bare β-Si3N4 (10-10) surface, intact adsorbed HF, adsorbed at a surface density of 0.76 × 10¹⁴ per cm²
functional: r²SCAN on r²SCAN+rVV10 geometries
remark: at best metastable, as a reacted form is lower
shift of the vacuum level by the adsorbate (relative to the adsorbate-free surface): -0.49 eV

amorphous HfO2 bearing 6.7 fluorine atoms per square nanometer, intact adsorbed HfCl4, adsorbed at a surface density of 0.84 × 10¹⁴ per cm²
functional: r²SCAN on r²SCAN+rVV10 geometries
remark: one small patch, and a learned potential made the glass; the surface is metastable, as it has a lower form; a bond of the surface opens
shift of the vacuum level by the adsorbate (relative to the adsorbate-free surface): 0.77 eV